First-principles data

At the HSE06 level, interstitial H near the Al₂O₃–InP(001) interface (In-terminated InP) (1.7 Å into the InP from interface 2, the lower cation-terminated (001) face of InP against Al2O3, bonded to 1 P at charge +1, bonded to 1 P at charge -1) (remark: one site in one model; a metastable level; its depth differs with its charge; this method missed its lab check; includes rebonding) shows a trap energy ET − Ev in InP band-edge reference, vertical transition -1 → 0 of 0.51 eV, a reorganization energy in the final charge state, q = -1 → 0 of 0.82 eV and a mass-weighted distortion ΔQ (0/-1) of 11.0 amu^½ Å.
According to HSE06, interstitial H near the HfO₂–InP(001) interface (In-terminated InP) (0.5 Å into the amorphous HfO2 from interface 2, the lower cation-terminated (001) face of InP against HfO2, bonded to 1 H at charge +1, bonded to 1 Hf + 1 In at charge -1) (remark: one site in one model; one charge is only metastable; the defect moves or rebonds away from this site; a charge may be bound only by the small cell; this method missed its lab check) has a trap energy ET − Ev in InP band-edge reference, vertical transition 0 → +1 of 1.40 eV, a reorganization energy in the final charge state, q = 0 → +1 of 0.47 eV and a mass-weighted distortion ΔQ (+1/0) of 5.1 amu^½ Å.